Computed values

When Sc₂Ge₂Se₃S₂ (No. 164) is calculated with rVV10 (remark: doubtful: the cell and its end members may not have kept one structure), the energy of mixing from Sc2Ge2Se5 and Sc2Ge2S5 in the P-3m1 structure is 15.40 meV/atom.